InP (F-43m) with C on 1.56% of the In sites (3.1×10²⁰ cm⁻³), periodic array of neutral dopants, at the undoped r2SCAN+rVV10 lattice, site symmetry 3m, no spin-orbit coupling by r2SCAN meta-GGA (remark: not checked against measurements; another form is close in energy, and other methods may prefer it) -> CBM weight on C 2.8 %, CBM exchange splitting ΔE$_{ex}$ (minority − majority) 0.037 eV
AlP:C (F-43m, [C] = 1.5×10²¹ cm⁻³, 6.25% of the Al sublattice), neutral dopants arranged periodically, fixed undoped r2SCAN cell, without spin-orbit interaction by HSE06 on r2SCAN geometries (remark: not checked against measurements) -> CBM weight on C 3.9 %, CBM exchange splitting ΔE$_{ex}$ (minority − majority) 0.075 eV
InAlP$_{2}$ (space group P-4m2) with 12.5% of the In atoms replaced by C (1.4×10²¹ cm⁻³), chemically ordered alloy, neutral supercell dopants, host r2SCAN lattice constants, m site symmetry, SOC neglected by LAK on r2SCAN geometries (remark: not checked against measurements; another form is close in energy, and other methods may prefer it) -> CBM weight on C 2.2 %, CBM exchange splitting ΔE$_{ex}$ (minority − majority) 0.013 eV